First-principles data

## MnFeTi2O6 [#146], at p = 3 GPa
PBEsol results
magnetic moment: 0.10 μB per atom

## Cd4MnSe5 [#160], at p = 1 GPa
revPBE results
magnetic moment: 0.50 μB per atom

## TiSi5C5Sn [#156]
rev-vdW-DF2 results
magnetic moment: 0.02 μB per atom

## HgMnTe2 [#8]
HSE06 results
magnetic moment: 0.00 μB per atom